First-principles data

Formula  Space group  System  Functional  Bond distance r_Ta–N (bond with the largest elongation, shear strain 17.5%) [Å]  Bond distance r_Ta–N (bond with the largest elongation, shear strain 21%) [Å]  Bond distance r_Ta–N (bond with the largest elongation, shear strain 24.5%) [Å]  Bond distance r_Ta–N (bond with the largest elongation, shear strain 28%) [Å]  Bond distance r_Ta–N (bond with the largest elongation, shear strain 29.8%) [Å]  Bond distance r_Ta–N (bond with the largest elongation, shear strain 31.5%) [Å]
tantalum nitride  No. 187  WC-type crystal, [-1-123] shear loading on (11-22), cell otherwise free to relax  DFT (r2SCAN)  2.331  2.361  2.391  2.415  2.431  2.428